formula; case; functional; remark; result
α-cristobalite SiO2(101) with 4.9 Q³ silanols/nm²; "C atom (in C5H14InO; bonded to 3 H and C; one of 2 alike) of reacted InMe2(OiPr) (turned into C5H14InO (with H from the slab, on O)), coverage 0.61 per nm²"; r²SCAN ΔSCF on r²SCAN+rVV10 geometries; "its lab check passed, but had no case like this; other products may be lower"; carbon 1s ionisation energy referred to the adsorbate-free surface's vacuum level after calibration against a single measured line 290.70 eV
adsorbate-free Ru(0001); "C atom (in C14H17Ru; bonded to H, 2 C and Ru; one of 5 alike) of the adsorbed product of the step Ru(EtCp)2 → C14H17Ru* + H* (Ru(EtCp)2 dissociates at a C-H bond of an ethyl's CH3), coverage 0.99 per nm²"; RPBE ΔSCF on r²SCAN+rVV10 geometries; "its lab check passed, but had no case like this; the product may have lower forms; the hole is probably overscreened in this small cell; a charge-transfer final state, so the main line may lie higher"; Fermi-referenced C 1s XPS binding energy calibrated to a single measured peak 285.30 eV
non-crystalline Si3N4 functionalized with NH2 at 4.3 groups/nm² and NH at 4.3 groups/nm²; "C atom (bonded to 3 H and N; one of 8 alike) of intact adsorbed Ti(NMe2)4, coverage 0.86 per nm²"; PBEsol ΔSCF on r²SCAN+rVV10 geometries; "its lab check passed, but had no case like this; one small patch, and a learned potential made the glass; the surface is metastable, as it has a lower form; partly dissociated, with a bond stretched by over 18%; a bond of the surface opens"; carbon 1s ionisation energy referred to the adsorbate-free surface's vacuum level after calibration against a single measured line 289.93 eV
adsorbate-free Rh(111); "C atom (bonded to H and 2 C, and to Rh of the surface; one of 2 alike) of intact adsorbed pyrrole, coverage 1.01 per nm²"; r²SCAN ΔSCF on r²SCAN+rVV10 geometries; its lab check passed, but had no case like this; Fermi-referenced C 1s XPS binding energy calibrated to a single measured peak 284.48 eV
(0001)-oriented α-Al2O3 with its surface hydroxylated to 15.3 bridging OH per nm²; "C atom (in C2H6Ga; bonded to 3 H and Ga; one of 2 alike) of the adsorbed product of the step O-H* + GaMe3 → O-GaMe2* + CH4, coverage 0.73 per nm²"; r²SCAN ΔSCF on r²SCAN+rVV10 geometries; "its lab check passed, but had no case like this; the product may have lower forms"; carbon 1s ionisation energy referred to the adsorbate-free surface's vacuum level after calibration against a single measured line 288.22 eV
gaseous N,N'-dimethyl-2,4-pentanediimine (enamine) (Hnacnac); "C atom (bonded to 3 H and N; C-N 1.44 Å), isolated molecule"; r²SCAN ΔSCF on r²SCAN+rVV10 geometries; -; "E_B(C 1s) (E_vac = 0, calibrated to one experimental line) 291.58 eV; ΔE_B(C 1s) relative to C bound to 4 H in CH4(g) 0.74 eV; C 1s BE shift, initial-state part (reference: C bonded to 4 H in gas-phase CH4) 1.43 eV; final-state effect on the C 1s core-electron binding energy shift from C bonded to 4 H in gaseous CH4 -0.69 eV"
Si(100)-(2×1), with one F on each dimer atom; "C atom (in C2H4O2; bonded to 2 O and C, and to Si of the surface) of reacted acetic acid (inserted into a surface Si-Si bond), coverage 0.85 per nm²"; r²SCAN ΔSCF on r²SCAN+rVV10 geometries; other products may be lower; carbon 1s ionisation energy referred to the adsorbate-free surface's vacuum level after calibration against a single measured line 293.43 eV
Si-terminated bare CoSi2(111) surface (outermost trilayer Si-Co-Si); "C atom (in C4CoO4; bonded to O and Co, and to Co of the surface) of reacted Co2(CO)8 (split into 2 × C4CoO4 (on Co and Si)), coverage 0.91 per nm²"; r²SCAN ΔSCF on r²SCAN+rVV10 geometries; "its lab check passed, but had no case like this; other products may be lower"; Fermi-referenced C 1s XPS binding energy calibrated to a single measured peak 285.73 eV